r2SCAN predicts that YPd₆Ga (P4/mmm, no. 123) (remark: metallic, and in good metals electrons carry most of the heat) has an electronic thermal conductivity LσT at 300 K (Wiedemann–Franz) of 26 W/m-K, a K/μ of 3.29, a longitudinal sound velocity vL of 4.55 km/s, a sound velocity vT (shear mode) of 2.12 km/s, a Debye-averaged speed of sound of 2.38 km/s, a Debye temperature θD of 282 K and a κ_min of 0.77 W/m-K. r2SCAN predicts that ordered Zr₀.₁₂₅Ti₀.₈₇₅N (Fm3̄m, no. 225) (remark: metallic, and in good metals electrons carry most of the heat) has an electronic thermal conductivity LσT at 300 K (Wiedemann–Franz) of 36 W/m-K, a K/μ of 1.53, a longitudinal sound velocity vL of 9.76 km/s, a sound velocity vT (shear mode) of 5.76 km/s, a Debye-averaged speed of sound of 6.39 km/s, a Debye temperature θD of 887 K and a κ_min of 2.6 W/m-K. r2SCAN gives BaPd₂Al (Pmmn, no. 59) (remark: metallic, and in good metals electrons carry most of the heat) an electronic thermal conductivity LσT at 300 K (Wiedemann–Franz) of 46 W/m-K, a K/μ of 2.79, a longitudinal sound velocity vL of 3.52 km/s, a sound velocity vT (shear mode) of 1.74 km/s, a Debye-averaged speed of sound of 1.95 km/s, a Debye temperature θD of 201 K and a κ_min of 0.47 W/m-K. r2SCAN predicts that Y3RuAl3Si2 (P-62m) (remark: metallic, and in good metals electrons carry most of the heat) has an electronic thermal conductivity at 300 K from the Wiedemann–Franz law (PBEsol) of 16 W/m-K, a K/μ of 1.36, a longitudinal sound velocity vL of 6.44 km/s, a sound velocity vT (shear mode) of 3.92 km/s, a Debye-averaged speed of sound of 4.33 km/s, a Debye temperature θD of 480 K and a κ_min of 1.1 W/m-K.